DFT results

Compound & Space group & Theory & Remark & Energy of mixing from Ru2Al3 and Ru2Ge3 in the I4/mmm structure [meV/atom] \\
\hline
Ru4Al3Ge3 & Cmmm & DFT (LDA) & doubtful: it includes the strain energy of another functional's geometry & -46.11 \\